Computed values

compound	symmetry	theory	result
CaYAgS₃	Cmcm	r2SCAN shifted to the HSE06 gap	refractive index in the long-wavelength limit 2.46; ε_inf 6.03; n(589 nm) 2.61; Δn(λ → ∞) 0.041; Δn at 589 nm 0.045; Abbe number 12
PdAg₄	C2/m	DFT (r2SCAN)	ρλ figure of merit along the worst transport axis 10.6 ×10⁻¹⁶ Ω m²
TlNpTiO₆	P312	DFT (r2SCAN)	energy offset between the first and second valence bands 0.53 eV
TlRuBrCl₆	P1	r2SCAN+rVV10	ΔHf -0.72 eV atom⁻¹